First-principles data

| crystal | symmetry | system | theory | formation energy [eV per atom] | experiment |
|---|---|---|---|---|---|
| WOBr$_3$ (tungsten oxytribromide) | No. 136 | - | r2SCAN+rVV10 | -1.09 | WOBr3 (phase not stated): formation enthalpy -527 kJ/mol (single crystal) |
| CdCr2Se3S | Imm2 | - | r²SCAN | -0.88 | - |
| Rb$_2$AlF$_5$ (rubidium pentafluoroaluminate) | No. 123 | - | HSE | -3.37 | - |
| NH$_3$S$_2$Cl$_2$ | No. 1 | - | r2SCAN+D4 | -0.36 | - |
| Na$_3$CrO$_4$ | No. 121 | - | r2SCAN+rVV10 | -1.99 | - |
| HfTi2N3I3 | Pmmn | - | r2SCAN+rVV10 | -1.47 | - |
| EuBeO$_2$ | No. 64 | - | GGA-PBE | -2.68 | - |
| Mg$_3$V$_2$O$_5$ | No. 12 | - | r2SCAN+U | -2.68 | - |
| Rb3Co4O8 | C2 | - | r2SCAN+U | -1.30 | - |
| La$_5$Sb$_3$Br | No. 193 | - | GGA-PBE | -1.24 | - |
| LaPtGe | P-62m | - | r²SCAN | -1.18 | - |
| Ca$_2$Sc$_2$S$_5$ | No. 63 | - | r2SCAN+rVV10 | -2.31 | - |
| ScNiIrGa4 | P4/mmm | - | r²SCAN | -0.63 | - |
| ZrICl | No. 160 | - | r²SCAN | -1.41 | - |
| V$_2$OCl$_6$ | No. 12 | - | r2SCAN+U+rVV10 | -1.45 | - |
| GdPdTe | No. 216 | - | GGA-PBE | -0.97 | - |
| MoRhGeAs | No. 11 | - | r²SCAN | -0.31 | - |
| Cs2Cd2In | I4/mmm | - | r²SCAN | -0.14 | - |
| Mg$_2$Mn$_3$Ni$_8$Sn$_3$ | No. 221 | - | r²SCAN | -0.22 | - |
| LuAlO$_3$ (LuAP) | No. 185 | - | HSE | -3.38 | - |
| AgAuBr$_4$ | No. 15 | - | r2SCAN+rVV10 | -0.29 | - |
| TiTa$_2$Os$_2$ | No. 166 | - | GGA-PBE | -0.35 | - |
| HB2O2 | I-42d | - | GGA-PBE | -1.46 | - |
| TlScS$_2$ | No. 194 | - | HSE | -1.53 | - |
| LaAuO3 | P2/c | - | HSE | -1.88 | - |
| cubic Laves phase SrIr$_2$ | - | - | r²SCAN | -0.33 | - |
| HfZr$_2$O$_6$ | No. 71 | - | r2SCANh | -3.73 | - |
| Cu$_6$FeO$_8$ | No. 225 | - | r²SCAN | -0.84 | - |
| Al$_2$CO (aluminum monoxycarbide) | No. 26 | - | r²SCAN | -1.44 | - |
| KCrO$_2$ (potassium chromite) | No. 63 | - | r2SCAN+rVV10 | -1.85 | - |
| Nb$_3$Ru$_3$Sb$_2$As | No. 156 | - | r²SCAN | -0.54 | - |
| Tm$_2$Ag$_5$In | No. 166 | no spin | GGA-PBE | -0.29 | - |